{"formula": "GaN", "sg": "P63mc", "case": "Ge on Ga's site at the extrinsic stacking fault on (0001), charge +1", "xc": "PBEsol on r2SCAN geometries", "remark": "not checked against measurements", "dopant segregation energy at the site closest to the fault plane, taken from the side of the polar fault with the lower dopant energy, negative values meaning segregation is favored [eV]": 0.103, "dopant segregation energy at the most favorable site near the fault, taken from the side of the polar fault with the lower dopant energy, negative values meaning segregation is favored [eV]": 0.020}
{"formula": "cubic Cu", "sg": "Fm-3m, No. 225", "case": "Cu-site Cr at the energy barrier top for 1/2[1-10] shear on (110)", "xc": "PBEsol on r2SCAN geometries", "remark": "not checked against measurements", "ΔE_seg (site adjacent to the fault plane, nearest position, negative = segregation favored) [eV]": 0.093, "segregation energy at the lowest-energy site near the fault (negative = bound) [eV]": -0.031}
{"formula": "Au", "sg": "Fm-3m", "case": "Se on Au's site at the intrinsic stacking fault on (111)", "xc": "PBEsol on r2SCAN geometries", "remark": "not checked against measurements; a lower structure may be missing", "ΔE_seg (site adjacent to the fault plane, nearest position, negative = segregation favored) [eV]": -0.092}
{"formula": "cubic Pt", "sg": "Fm-3m, No. 225", "case": "lead on a platinum site at a coherent twin boundary (CTB) on (111)", "xc": "RPBE on r2SCAN geometries", "remark": "not checked against measurements", "ΔE_seg (site adjacent to the fault plane, nearest position, negative = segregation favored) [eV]": -0.113}
{"formula": "hexagonal Ru", "sg": "P63/mmc, No. 194", "case": "S substituting for Ru at the I1 intrinsic stacking fault on (0001)", "xc": "PBEsol on r2SCAN geometries", "remark": "not checked against measurements; a lower structure may be missing", "ΔE_seg (site adjacent to the fault plane, nearest position, negative = segregation favored) [eV]": -0.339}
{"formula": "cubic TiN", "sg": "Fm-3m, No. 225", "case": "Ti-site Ta at the energy barrier top for 1/2[1-10] shear on (110)", "xc": "r2SCAN meta-GGA", "remark": "not checked against measurements", "ΔE_seg (site adjacent to the fault plane, nearest position, negative = segregation favored) [eV]": -0.131}
{"formula": "cubic W", "sg": "Im-3m, No. 229", "case": "V_W at the (112) CTB (coherent twin boundary)", "xc": "RPBE on r2SCAN geometries", "remark": "not checked against measurements; the reference site may not be converged", "ΔE_seg (site adjacent to the fault plane, nearest position, negative = segregation favored) [eV]": 0.289, "segregation energy at the lowest-energy site near the fault (negative = bound) [eV]": -0.457}
{"formula": "cubic SiC", "sg": "F-43m, No. 216", "case": "substitutional In on the Si sublattice at an anti-phase boundary on (110), laterally displaced from the ideal structure, net charge -1 e (e > 0)", "xc": "PBEsol on r2SCAN geometries", "remark": "not checked against measurements; the reference site may not be converged", "ΔE_seg (site adjacent to the fault plane, nearest position, negative = segregation favored) [eV]": 0.201, "segregation energy at the lowest-energy site near the fault (negative = bound) [eV]": -0.232}
{"formula": "cubic Rh", "sg": "Fm-3m, No. 225", "case": "C interstitial at the (111) intrinsic stacking fault", "xc": "r2SCAN meta-GGA", "remark": "not checked against measurements", "segregation energy for the most stable site in the planar fault, with negative values meaning binding [eV]": 0.174, "segregation energy at the lowest-energy site near the fault (negative = bound) [eV]": 0.017}
{"formula": "cubic NiAl", "sg": "Pm-3m, No. 221", "case": "substitutional Mg on the Ni sublattice at an anti-phase boundary on (110), shift vector 1/2[1-11], laterally offset from the ideal fault structure", "xc": "RPBE on r2SCAN geometries", "remark": "not checked against measurements", "ΔE_seg (site adjacent to the fault plane, nearest position, negative = segregation favored) [eV]": -0.391}
{"formula": "hexagonal AlN", "sg": "P63mc, No. 186", "case": "Al-site In at the (11-20) prism-plane stacking fault, fault vector 1/2[1-101], defect charge q = 0", "xc": "HSE06 on r2SCAN geometries", "remark": "not checked against measurements", "ΔE_seg (site adjacent to the fault plane, nearest position, negative = segregation favored) [eV]": -0.213}
{"formula": "cubic InP", "sg": "F-43m, No. 216", "case": "substitutional Al on the In sublattice at an anti-phase boundary on (110), laterally displaced from the ideal structure, net charge 0 e (e > 0)", "xc": "HSE06 on r2SCAN geometries", "remark": "not checked against measurements; the reference site may not be converged", "ΔE_seg (site adjacent to the fault plane, nearest position, negative = segregation favored) [eV]": 0.247, "segregation energy at the lowest-energy site near the fault (negative = bound) [eV]": 0.080}
{"formula": "cubic GaP", "sg": "F-43m, No. 216", "case": "magnesium on a gallium site at a coherent twin boundary (CTB) on (111), rotation-type twin, total supercell charge -1", "xc": "r2SCAN (VASP)", "remark": "not checked against measurements; uncertain by about 0.005 eV from the potential step across the fault", "dopant segregation energy at the site closest to the fault plane, taken from the side of the polar fault with the lower dopant energy, negative values meaning segregation is favored [eV]": -0.023}
{"formula": "Ti(0001) with one top-layer Ti atom replaced by Sb", "xc": "r2SCAN+rVV10 on rescaled rev-vdW-DF2 geometries", "remark": "the same calculation in rev-vdW-DF2 missed its lab check on pure metals; magnetic, but relaxed without spin; reference state: magnetic, but relaxed without spin", "energy of segregation from the corresponding site 4.5 Å deep to this site (negative if favorable) [eV]": -1.75}
{"formula": "Pt_Al in CoAl(110) (top surface layer, Al/Co-terminated)", "xc": "rev-vdW-DF2", "remark": "this method missed its lab check on pure metals; reference state: run without spin, though it may be magnetic", "energy of segregation from the corresponding site 4.1 Å deep to this site (negative if favorable) [eV]": -0.67}
{"formula": "cubic GaAs", "sg": "F-43m, No. 216", "case": "substitutional Tl on the Ga sublattice at an anti-phase boundary on (110), laterally displaced from the ideal structure, net charge 0 e (e > 0)", "xc": "r2SCAN (VASP)", "remark": "not checked against measurements; the reference site may not be converged", "ΔE_seg (site adjacent to the fault plane, nearest position, negative = segregation favored) [eV]": -0.191}